DFT results

| formula | case | functional | remark | BE(O 1s) relative to E<sub>vac</sub> of the surface prior to adsorption (single-line experimental calibration) [eV] | O 1s binding energy shift relative to the substrate peak [eV] |
|---|---|---|---|---|---|
| low-cristobalite SiO<sub>2</sub> (101) facet terminated by single silanols at 4.9/nm² | O atom (in C4H10AlO4; bonded to C and Al; accepting an H bond from O) of the adsorbed product of the step O-AlMe(OiPr)* + O3 → O-Al(OiPr)(OOOMe)* (earlier: AlMe2(OiPr) monomer binds at O-H and loses Me as CH4), adsorbed at an areal density of 0.61/nm² | HSE06 ΔSCF on r2SCAN+rVV10 geometries | its lab check passed, but had no case like this; the product may have lower forms | 537.06 | -0.89 |